Simulation summary

LaPd2Ge2 [I4/mmm], +2% uniaxial strain along [100] / SevenNet-0 (machine-learned potential) / E_strained − E_unstrained 1.734 meV/atom / σ (uniaxial, tension positive) 1.402 GPa
HgIn [R-3m], -1.5% biaxial strain in the (0001) plane / PET-OMAD-S (machine-learned potential) / E_strained − E_unstrained 1.545 meV/atom / mean biaxial stress (tension positive) -0.722 GPa
orthorhombic perovskite BaTiO3, +1.2% biaxial strain in the (001) plane / DFT (PBEsol) / E_strained − E_unstrained 3.614 meV/atom / mean biaxial stress (tension positive) 3.940 GPa
HfNb5N6 [C2/m], +1.5% uniaxial strain along [100], other dimensions held / SevenNet-0 (machine-learned potential) / E_strained − E_unstrained 3.049 meV/atom / σ (uniaxial, tension positive) 5.759 GPa
Rb2PbO3 [Cmc2_1], -1% biaxial strain in the (001) plane / DFT (PBE) / E_strained − E_unstrained 1.180 meV/atom / mean biaxial stress (tension positive) -0.803 GPa
α-GaPO4, +3% shear strain between [1-100] and [0001] / r2SCAN+D3(BJ)-ATM / E_strained − E_unstrained 1.343 meV/atom / shear stress component 1.144 GPa
spinel MgGa2O4 [Fd-3m], -1% biaxial strain in the (001) plane / GFN1-xTB (tight binding) / E_strained − E_unstrained 0.638 meV/atom / mean biaxial stress (tension positive) -0.934 GPa
BC8 Sn, +2% uniaxial strain along [001] / PET-MAD-S 1.6 (machine-learned potential) / E_strained − E_unstrained 2.231 meV/atom / σ (uniaxial, tension positive) 1.106 GPa